Ga2RuSc [Fm-3m] / DFT (r2SCAN) / g(EF) 0.41 per eV per atom
InTi2ZrB [P4/mmm] / DFT (r2SCAN) / g(EF) 0.27 per eV per atom
Zn3CuPt [C2/c] / DFT (r2SCAN) / g(EF) 0.29 per eV per atom
Nb2Y2C3 [C2/m] / DFT (r2SCAN) / g(EF) 0.42 per eV per atom
CaPtGa [P63/mmc] / DFT (r2SCAN) / g(EF) 0.60 per eV per atom
SnIn3Mg4Ba2 [P-4m2] / DFT (r2SCAN) / g(EF) 0.53 per eV per atom
Sn4Cs3Cl12 [Im-3m] / r²SCAN+rVV10 / g(EF) 0.12 per eV per atom
In9Ir3Ca2 [Cmcm] / DFT (r2SCAN) / g(EF) 0.39 per eV per atom